{"compound": "near-interface V_O for SiO2 on polar 4H-SiC faces, model 3", "system": "0.8 Å into the amorphous SiO2 from interface 1, the Si face, (0001), of 4H-SiC against SiO2", "method": "HISS", "remark": "one site in one model; one charge is only metastable; the carrier is trapped on other atoms nearby; the same calculation in HSE06 missed its lab check", "ε(0/-1) − E_VBM, 4H-SiC [eV]": 3.98}